Simulation summary

Crystal, System, Method, Remark, Mean length of the stretching bonds [Å]
α-cristobalite SiO2(101) with 4.9 single silanols per nm², "band of the antisymmetric Hf-Cl stretch of Cl bonded to Hf (one mode per cell) at the reacting site after the step Ge-O-H* + HfCl4 → Ge-O-HfCl3* + HCl (earlier: GeCl4 binds at O-H and loses Cl as HCl, then H2O replaces the grafted group's Cl with OH, releasing HCl (three times)), 1.6 nm² cell", rev-vdW-DF2, the product may have lower forms, 2.434